DFT results

GaAs, Ga vacancy adjacent to a S-for-As substitution (V_Ga–S_As), charge 0, spin 1, about Cs symmetry, nucleus: As with 4 Ga at 2.45 to 2.48 Å, 4.11 Å from the atom with the most spin, mean of 2 alike by DFT-HSE06 (remark: the ground state is unsure) → eQV_zz/h at the ⁷⁵As nucleus 16.3 MHz, EFG asymmetry parameter η 0.42, site spin magnetisation (Voronoi-cell integration) 0.042 electrons, integrated s spin density inside the atomic PAW sphere 0.002 electrons, local p-channel spin population (PAW-sphere projection) 0.023 electrons